Compound	System	Functional	Remark	Zero-point correction to the forward barrier (with hydrogen) [eV]	Zero-point correction to the forward barrier (with deuterium) [eV]	Zero-point correction to the reverse barrier (with hydrogen) [eV]	Zero-point correction to the reverse barrier (with deuterium) [eV]	Zero-point correction to the reaction energy (with hydrogen) [eV]	Zero-point correction to the reaction energy (with deuterium) [eV]
dangling bond on an N atom bonded to two Si and one Al, near Si$_{3}$N$_{4}$/polar-Al$_{0.25}$Ga$_{0.75}$N interfaces	1.2 Å into the amorphous Si3N4 from interface 1, the metal face, (0001), of Al0.25Ga0.75N against Si3N4, total charge +1, reaction: N-H + H on an anion → bare N + H2	DFT (r2SCAN)	one path at one site in one model; an end point may not be fully relaxed; the end is hardly a minimum; more than one step, with one saddle converged; a lower spin state wasn't relaxed; no saddle lies above both ends; only H's modes are counted, with one too many at the saddle; not checked against measurements	-0.227	-0.160	-0.039	-0.027	-0.188	-0.133
SiO$_{2}$ on Si(001), model 4	Si dangling bond (backed by three Si, a centre of the Pb family) near the interface, 1.3 Å into the Si from interface 1, total charge 0, reaction: Si• + H2 → Si-H + H	DFT (r2SCAN)	one path at one site in one model; the released atom ends up bonded, not free; only H's modes are counted; the same calculation in HSE06 missed its lab check	-0.123	-0.087	-0.112	-0.079	-0.012	-0.008
a-HfO$_{2}$/a-In$_{3}$GaZn$_{2}$O$_{8}$ interface with a nearby oxygen vacancy	0.8 Å into the amorphous HfO2 from interface 1, total charge +2, reaction: H in the O vacancy + H on a nearby anion → the vacancy + H2	DFT (r2SCAN)	one path at one site in one model; the reactants have a lower arrangement; only H's modes are counted, with one too many at the saddle; not checked against measurements	0.010	0.007	0.034	0.024	-0.024	-0.017
O vacancy near the amorphous SiO$_{2}$/amorphous InGaZnO$_{4}$ interface (model 2)	1.8 Å into the amorphous SiO2 from interface 2, total charge 0, reaction: the O vacancy + H2 → 2 H on its cations	DFT (r2SCAN)	one path at one site in one model; only H's modes are counted; not checked against measurements	0.006	0.004	-0.088	-0.062	0.094	0.066
vacant N site near the junction of Si$_{2}$N$_{2}$O with the (001) surface of Si	0.2 Å into the Si from interface 1, total charge +1, reaction: the N vacancy + H2 → 2 H on its cations	DFT (r2SCAN)	one path at one site in one model; only H's modes are counted; not checked against measurements	-0.081	-0.058	-0.090	-0.064	0.009	0.006
silicon dangling bond back-bonded to three oxygen atoms near the interface of SiO$_{2}$ with Si$_{0.5}$Ge$_{0.5}$(001) coherently strained to Si	3.6 Å into the amorphous SiO2 from interface 2, total charge 0, reaction: Si• + H2 → Si-H + H	DFT (r2SCAN)	one path at one site in one model; only H's modes are counted; the same calculation in HSE06 missed its lab check	-0.119	-0.084	-0.062	-0.044	-0.057	-0.040
vacant O site near the junction of GeO$_{2}$ with the (001) surface of Ge	0.6 Å into the amorphous GeO2 from interface 1, total charge +1, reaction: among the atoms of Ge-H-Ge, a step that breaks Ge-H and forms Ge-Ge and O-H	DFT (r2SCAN)	one path at one site in one model; a more direct path may be much lower; may include a change elsewhere in the stack; more than one step, with one saddle converged; the products have a lower arrangement; only H's modes are counted; not checked against measurements	-0.077	-0.054	-0.168	-0.119	0.091	0.064
dangling bond on a silicon atom with two Si and one O nearest neighbors, in the vicinity of the interface of the Si(001)/SiO$_{2}$/HfO$_{2}$ stack	0.6 Å into the Si from interface 1, the upper (001) face of Si against SiO2, total charge 0, reaction: Si-H → bare Si + H on a nearby anion	DFT (r2SCAN)	one path at one site in one model; the products have a lower arrangement; only H's modes are counted; the same calculation in HSE06 missed its lab check	0.068	0.048	-0.019	-0.013	0.087	0.062
an O vacancy near the interface of amorphous HfO2 on amorphous In2O3	2.4 Å into the amorphous In2O3 from interface 1, total charge +1, reaction: H in the O vacancy → the vacancy + H on a nearby anion	DFT (r2SCAN)	one path at one site in one model; only H's modes are counted; not checked against measurements	-0.065	-0.046	-0.204	-0.144	0.139	0.098
silicon dangling bond back-bonded to three oxygen atoms near the interface of SiO$_{2}$ with Si$_{0.75}$Ge$_{0.25}$(001) coherently strained to Si	3.6 Å into the amorphous SiO2 from interface 2, total charge 0, reaction: Si-H + HCl → Si-Cl + H2	DFT (r2SCAN)	one path at one site in one model; only H's modes are counted; not checked against measurements	-0.076	-0.054	-0.012	-0.009	-0.064	-0.045
an O vacancy near the interface of orthorhombic Hf0.5Zr0.5O2(100) on amorphous SiO2	1.8 Å into the amorphous SiO2 from interface 1, total charge 0, reaction: Si-Si + H2O → Si-OH + H-Si	DFT (r2SCAN)	one path at one site in one model; the bonds that change differ from those named; only H's modes are counted; not checked against measurements	-0.142	-0.101	-0.076	-0.054	-0.066	-0.047
O vacancy near the interface between amorphous Al$_{2}$O$_{3}$ and bixbyite In$_{2}$O$_{3}$(001), Al$_{2}$O$_{3}$ on top	5.2 Å into the amorphous Al2O3 from interface 1, total charge 0, reaction: the O vacancy + H2 → 2 H on its cations	DFT (r2SCAN)	one path at one site in one model; only H's modes are counted; not checked against measurements	-0.022	-0.016	-0.033	-0.024	0.011	0.008
Si dangling bond backed by two C and one N near the nitrided SiO$_{2}$/4H-SiC(11-20) interface	0.6 Å into the 4H-SiC from interface 1, total charge -1, reaction: Si-H + H in a bond of the channel → bare Si + H2	DFT (r2SCAN)	one path at one site in one model; more than one step, with one saddle converged; only H's modes are counted, with one too many at the saddle; the same calculation in HSE06 missed its lab check	-0.019	-0.014	0.075	0.053	-0.095	-0.067
an O vacancy near the interface of amorphous HfO2 on amorphous InGa3Zn2O8	1.7 Å into the amorphous InGa3Zn2O8 from interface 2, total charge +1, reaction: H in the O vacancy → the vacancy + H on a nearby anion	DFT (r2SCAN)	one path at one site in one model; only H's modes are counted; not checked against measurements	-0.057	-0.040	-0.183	-0.129	0.126	0.089
a-HfO$_{2}$/a-InGaZn$_{4}$O$_{7}$ interface with a nearby oxygen vacancy	6.7 Å into the amorphous InGaZn4O7 from interface 1, total charge +2, reaction: H in the O vacancy + H on a nearby anion → the vacancy + H2	DFT (r2SCAN)	one path at one site in one model; an end point may not be fully relaxed; may include a change elsewhere in the stack; the reactants have a lower arrangement; only H's modes are counted, with one too many at the saddle; not checked against measurements	-0.109	-0.077	-0.022	-0.016	-0.087	-0.062
N3≡Si• dangling bond near the Si$_{3}$N$_{4}$/GaN polar-face interfaces	5.1 Å into the amorphous Si3N4 from interface 2, the N face, (000-1), of GaN against Si3N4, total charge 0, reaction: Si-H → bare Si + H on a nearby anion	DFT (r2SCAN)	one path at one site in one model; only H's modes are counted; not checked against measurements	-0.067	-0.048	-0.150	-0.106	0.082	0.058
vacant O site near the boundary between HfO$_{2}$/SiO$_{2}$ and a Si$_{0.75}$Ge$_{0.25}$(001) layer constrained to the in-plane Si lattice constant	0.7 Å into the amorphous SiO2 from interface 1, the upper (001) face of Si0.75Ge0.25 against SiO2, total charge +1, reaction: among the atoms of Si-H-Si, a step that breaks Si-H and forms Si-Si and O-H	DFT (r2SCAN)	one path at one site in one model; a more direct path may be much lower; the products have a lower arrangement; only H's modes are counted; not checked against measurements	-0.066	-0.046	-0.168	-0.119	0.102	0.072
an O vacancy near the interface of amorphous Al2O3 on β-Ga2O3(-201)	5.0 Å into the amorphous Al2O3 from interface 1, total charge +1, reaction: H in the O vacancy → the vacancy + H on a nearby anion	DFT (r2SCAN)	one path at one site in one model; the reactants have a lower arrangement; only H's modes are counted; not checked against measurements	-0.063	-0.045	-0.151	-0.107	0.088	0.062
an As dangling bond (backed by two Ga and one In) near the interface of Al2O3 on In0.5Ga0.5As(110)	1.0 Å into the In0.5Ga0.5As from interface 1, the upper (110) face of In0.5Ga0.5As against Al2O3, total charge 0, reaction: As• + H2 → As-H + H	DFT (r2SCAN)	one path at one site in one model; the released atom ends up bonded, not free; only H's modes are counted, with one too many at the saddle; not checked against measurements	-0.034	-0.024	-0.019	-0.014	-0.015	-0.011
regular O site near the interface between amorphous InGaZnO$_{4}$ and amorphous HfO$_{2}$ on top of it	6.4 Å into the amorphous InGaZnO4 from interface 1, total charge +1, reaction: O-H → H on another O, sought towards the channel's middle	DFT (r2SCAN)	one path at one site in one model; the start is hardly a minimum; only H's modes are counted, with one too many at the saddle; not checked against measurements	-0.087	-0.062	-0.101	-0.071	0.014	0.010
O vacancy close to the Al$_{0.25}$Ga$_{0.75}$N(0001)/Al$_{2}$O$_{3}$ interface	0.8 Å into the amorphous Al2O3 from interface 1, the Ga face, (0001), of Al0.25Ga0.75N against Al2O3, total charge 0, reaction: the O vacancy + H2 → 2 H on its cations	DFT (r2SCAN)	one path at one site in one model; an end point may not be fully relaxed; more than one step, with one saddle converged; the path dips below its end; the products have a lower arrangement; only H's modes are counted; not checked against measurements	-0.133	-0.094	-0.135	-0.095	0.002	0.002
Si4O5N2 on Si(001)	Si dangling bond (backed by three Si, a centre of the Pb family) near the interface, 0.9 Å into the Si from interface 1, total charge 0, reaction: Si-H → bare Si + H in a nearby bond	DFT (r2SCAN)	one path at one site in one model; only H's modes are counted; the same calculation in HSE06 missed its lab check	-0.071	-0.050	-0.051	-0.036	-0.020	-0.014
near-interface indium dangling bond (backed by two phosphorus atoms and one oxygen atom) in a stack of Al$_{2}$O$_{3}$ on indium-terminated InP(001)	0.4 Å into the InP from interface 2, the lower cation-terminated (001) face of InP against Al2O3, total charge 0, reaction: In• + H2 → In-H + H	DFT (r2SCAN)	one path at one site in one model; the released atom ends up bonded, not free; may include a change elsewhere in the stack; the end was held apart, and is no minimum; a doubtful saddle; no saddle lies above both ends; only H's modes are counted; not checked against measurements	-0.077	-0.054	0.000	0.000	-0.077	-0.054
nitrogen vacancy (V_N) close to the interface of single-layer WSe$_{2}$ with h-BN	1.9 Å into the h-BN from interface 1, total charge +1, reaction: the N vacancy + H2 → 2 H on its cations	r2SCAN+rVV10	one path at one site in one model; an end point may not be fully relaxed; may include a change elsewhere in the stack; only H's modes are counted; not checked against measurements	0.042	0.030	-0.064	-0.046	0.107	0.075